Computed values

Calculations on an ordered monolayer of the amine C6H7N (R-NH2 → RNH2*, R = phenyl) on unmodified aluminum (111) (2-molecule cell, 4.84 molecules/nm²) with r²SCAN+rVV10 on rev-vdW-DF2 geometries (remark: this kind of calculation missed its lab check; such changes were mostly too negative; a thicker slab binds a little more weakly; not every molecule is bonded to the surface) yield a work function shift relative to the uncoated surface of -1.62 eV. With rev-vdW-DF2, we obtain for the band of the wag of NH2 bonded to Hf and Si (mixed with the twist of NH2 bonded to Hf and Si; antisymmetric Si-N stretch of N bonded to Hf and two Si; the 2nd highest in wavenumber of 4 such; one mode per cell) at the reacting site after the step N-H* + HfI4 → N-HfI3* + HI on (0001) surface of β-Si₃N₄ bearing 6.0 NH₂ and 6.0 NH per square nanometer (in-plane cell area of 1.5 nm²) (remark: such values missed their lab check in r2SCAN+rVV10; the product may have lower forms) a harmonic wavenumber of 1014 cm^-1. With PBEsol on HSE06 geometries, we obtain for the La–N complex (La_{Zr}–N_{O}) in hafnium zirconate in Pc (polar orthorhombic phase, Hf and Zr in alternate (001) planes, charge +1, spin 1/2, on the O site with 2 Hf and 2 Zr at a mean 2.19 Å, about C1 symmetry, nucleus: N with 1 O at 1.35 Å, 1 Hf at 2.14 Å, 1 Zr at 2.17 Å and 1 La at 2.67 Å, part of the defect and with the most spin) a ¹⁴N isotropic hyperfine coupling constant of 14.6 MHz, a nitrogen-14 anisotropic hyperfine parameter (A∥ − a)/2 of 30.8 MHz, a C_Q(¹⁴N) of -5.61 MHz and a Voronoi spin population of the atom of 0.590 electrons. With r²SCAN+rVV10, we obtain for InMe3 adsorbed on α-quartz SiO2(10-10) with 7.6 vicinal silanols per nm² (coverage 0.76 × 10¹⁴ cm⁻², molecular state) a slab deformation energy of 0.27 eV, a distortion energy of the adsorbate, E_dist,ads of 0.06 eV, an interaction energy of adsorbate and substrate frozen in their adsorbed geometries of -1.13 eV and an adsorption energy contribution from nonlocal vdW correlation of -0.31 eV. With DD-PBE0 on r²SCAN geometries, we obtain for an extra Co atom in amorphous MgSiO3 (charge 0, mean over cells' lowest sites) (remark: not checked against measurements; a learned potential made the glass; the glass settled further in some cells; this method may prefer other sites) a solution energy referenced to the isolated Co atom of -0.22 eV. With optB88-vdW//rev-vdW-DF2, we obtain for the reaction Al(CH3CH(CH2)CH3)(dmap)* → Al(dmap)* + CH3CH(CH2)CH3* on Al-terminated Ni2Al3(10-11) (dmap: 1-dimethylamino-2-propoxide) (remark: the same calculation in rev-vdW-DF2 missed its lab check) an activation barrier relative to the adsorbed reactant of 1.11 eV. With HSE06 on r²SCAN geometries, we obtain for P-doped InGaZnO₄ (R3m, 11.1% of Zn sites substituted, 1.4×10²¹ cm⁻³) (Ga and Zn on separate crystal planes, periodically arranged neutral dopants, cell fixed to the undoped r2SCAN one, site point group m, spin-orbit interaction omitted) (remark: not checked against measurements) a theoretical E_g (undoped host) of 2.995 eV. Calculations on the reaction Sc(N(CH3)2)3* + H* → Sc(N(CH3)2)2* + HN(CH3)2* on Sc/Si-terminated ScSi(010) (axes c < a < b) with r²SCAN+rVV10//rev-vdW-DF2 (remark: the same calculation in rev-vdW-DF2 missed its lab check; the saddle is only one stage's, and another may be higher; DFT didn't follow the whole path) yield a ΔE‡ from the separately adsorbed reactants of 1.77 eV. With B3LYP-D4/C-PCM, we obtain for the third transition state in the aqueous cleavage of the Si-Si bond of Si(OH)F-Si on an edge of a ten-atom cage cut from silicon and capped with H, as on a (100) face (a cluster model of silicon) by HF2⁻ with NH4⁺ (3 further explicit waters, etchant at 1 mol/L, its parts already together, associative path; at this point: 2 H transfers) a silicon–silicon separation along the bond to the leaving group of 4.149 Å and a magnitude of the imaginary frequency ν‡ of 420 cm^-1. Calculations on the reaction HF* → F* + H* on Si-terminated tetragonal WSi2(112) precovered with 16.9 F per nm² (1.24 nm² cell) with r²SCAN+rVV10//rev-vdW-DF2 (remark: the same calculation in rev-vdW-DF2 missed its lab check on clean surfaces' barriers; the layer has a lower arrangement that the search missed; the surface itself rearranges; may include a further rebuilding of the surface) yield an apparent activation barrier, referenced to the gas-phase reactant of 0.41 eV and an E_TS(covered) − E_TS(clean), both relative to the gas phase of 0.42 eV. Calculations on the reaction Ge-Ge + HCl → Ge-Cl + H-Ge of one molecule with one Ge-Ge bond in GeSe (amorphous) (at a 2.47 Å bond chosen as representative, where the Ge under attack is bound to 2 Se and 2 Ge and the departing Ge to 2 Se and 2 Ge, the latter's back bonds at 91°, 102° and 151° to the bond) with r²SCAN on r²SCAN+rVV10 geometries (remark: barely checked against measurements; a learned potential made the glass; probably about 0.2 eV too low, to judge by coupled cluster on molecules; the highest of 2 saddles; a higher saddle may lie on the way) yield an E(TS) − E(free molecule) − E(empty glass) of 1.89 eV and an E_a (from the molecule's lowest state next to the bond) of 1.98 eV. Calculations on the reaction AsCl₂(NiPr₂)(g) + e⁻ → AsCl(NiPr₂)(g) + Cl⁻(g) with PBE0-D3(BJ)//ωB97X-D3(BJ) (remark: not checked against measurements) yield a thermodynamic threshold energy at 0 K of -0.20 eV. With RPBE on r²SCAN geometries, we obtain for interstitial W in amorphous W₅₀Si₂₀N₃₀ (seeded in the largest open-volume sites and relaxed, site-averaged) (remark: the same calculation in r2SCAN missed its lab check; a learned potential made the glass; an estimate, as the glass settled further at some sites; other atoms move most in some hops; single hops understate the barrier to diffusion) a transition-state solution energy for the easiest hop, relative to bulk tungsten of 2.35 eV. Calculations on one Xe atom in GeS₂ (amorphous) (most stable site in a single supercell, center 3.71 Å from the nearest unperturbed host atom, shortest guest–host distance d(Xe–S) = 3.74 Å, static) with r²SCAN+rVV10 (remark: a learned potential made the glass) yield a net charge on the Xe atom by Bader partitioning of 0.02 e, a maximum displacement magnitude among the glass matrix atoms of 0.08 Å and a glass strain energy of 0.00 eV. Calculations on Ga vacancy point defect near the junction of GaN(0001) and Al₀.₅Ga₀.₅N lattice-coherent with it in the plane (3.6 Å deep into the GaN at interface 1 (Ga-face (0001) GaN vs Al₀.₅Ga₀.₅N), site with 4 N neighbours, Fermi energy at the GaN VBM, α-Ga as the Ga reservoir) with r²SCAN (remark: one site in one model; not checked against measurements) yield a ΔH_f (q = 0) of 7.44 eV, a ΔH_f (q = -1) of 8.37 eV, a ΔH_f (q = -2) of 9.70 eV and a ΔH_f (q = -3) of 11.44 eV. Calculations on intact adsorbed SiH3(NEt2) on Ir(111)-(2×2) with 0.25 ML of O in fcc sites (at a coverage of 0.98/nm²) with r²SCAN on r²SCAN+rVV10 geometries (remark: at best metastable, as a reacted form is lower) yield a work function of the adsorbate-covered surface of 4.46 eV. With r²SCAN, we obtain for iridium(IV) oxide in P4₂/mnm (rutile-type, (001)[010] shear, all other stress components relaxed) (remark: run without spin, though a magnetic state lies lower at the highest stress) a Cauchy shear stress τ under 21% shear deformation of 24.7 GPa, a Cauchy shear stress τ under 24.5% shear deformation of 28.9 GPa, a Cauchy shear stress τ under 28% shear deformation of 33.0 GPa, a Cauchy shear stress τ under 31.5% shear deformation of 36.7 GPa, a Cauchy shear stress τ under 35% shear deformation of 38.7 GPa and a Cauchy shear stress τ under 35.9% shear deformation of 38.6 GPa. Calculations on an isolated H atom on unsupported monolayer WSe₂ (1H phase) with one upper-surface Se vacancy (at the top of the permeation barrier) with r²SCAN+rVV10 (remark: the highest hop lies on one face, not in the crossing; within the noise) yield a 3rd largest harmonic wavenumber of the guest, substrate held fixed, imaginary frequencies negative of -141 cm^-1. With harmonic transition-state theory on RPBE//rev-vdW-DF2, we obtain for the reaction Ti(N(CH3)2)2Cl2* → Ti(N(CH3)2)Cl2* + N(CH3)2* on Si-terminated C49-TiSi2(021) (axes a < c < b) a log10 of the reverse rate constant in s⁻¹ at 300 °C, per site at unit coverages of 4.1 and a log10 of the reactive uptake coefficient per gas-surface collision at T = 300 °C of -15.3. Calculations on COH* → CO* + H* on Pt(111) with harmonic transition-state theory on r²SCAN+rVV10//rev-vdW-DF2 (remark: the same calculation in rev-vdW-DF2 missed its lab check on barriers) yield a log10 of the forward rate constant in s⁻¹ at 200 °C of 3.6, a log10 of the forward rate constant in s⁻¹ at 300 °C of 5.3, a log10 of the forward rate constant in s⁻¹ at 400 °C of 6.4 and a log10 of the reverse rate constant in s⁻¹ at 300 °C, per site at unit coverages of -0.7. Calculations on Nd-substituted wurtzite GaN (25% cation-site substitution) (zero stress, single Ga₃₆Nd₁₂N₄₈ SQS, homogeneous polarization switching via the nonpolar h-BN-like phase) with r²SCAN+rVV10 yield a mean anion–cation relative displacement of 1.251 Å and an anion effective charge Z_eff averaged over its displacement of -2.98 e. With harmonic transition-state theory on rev-vdW-DF2, we obtain for the reaction of adsorbed AlCl₃ with adsorbed CuCl to form adsorbed AlCl₄ and an adsorbed copper atom on Al/Cu-terminated η2-CuAl(001), with cell axes ordered b < c < a (remark: this method missed its lab check on barriers; only an estimate, as no saddle converged; further bonds break past the saddle) a 200 °C forward rate constant per site at unit coverages, log10(k/s⁻¹) of 6.3, a 300 °C forward rate constant per site at unit coverages, log10(k/s⁻¹) of 7.3, a 400 °C forward rate constant per site at unit coverages, log10(k/s⁻¹) of 8.1 and a log10 of the reverse rate constant in s⁻¹ at 300 °C, per site at unit coverages of 12.3. Calculations on the reaction TaI5* → TaI4* + I* on Si-terminated TaSi2(10-12) precovered with 3.9 N(CH3)2 per nm² (1.53 nm² cell) with RPBE//rev-vdW-DF2 (remark: the surface itself rearranges) yield an apparent activation barrier, referenced to the gas-phase reactant of 1.57 eV. Calculations on the reaction Si-O + H2S → Si-SH + H-O of one molecule with one Si-O bond in carbon-doped oxide (SiCOH) with one CH3 for every three Si (amorphous Si₃₀C₁₀O₅₅H₃₀ model) (mean of representative bonds, n = 3) with rev-vdW-DF2 on r²SCAN+rVV10 geometries (remark: the same calculation in r2SCAN+rVV10 missed its lab check on reaction energies; the glass is a bond-switching model; at some sites the attacked bond doesn't fully break) yield a reaction energy relative to the gas-phase molecule and the pristine glass (negative = exothermic) of 1.30 eV.